r²SCAN run on Pb2As3O6Br (space group P21/m) finished: highest polar LO phonon frequency = 784 1/cm
r²SCAN and HSE06 run on scheelite TaGdO4 finished: highest polar LO phonon frequency = 820 1/cm
r²SCAN and HSE06 run on SrCu2B2O6 (space group I-42m, #121) finished: highest polar LO phonon frequency = 1424 1/cm
r²SCAN run on orthorhombic inverse perovskite Ca3GeO (space group Pnma, #62) finished: highest polar LO phonon frequency = 429 1/cm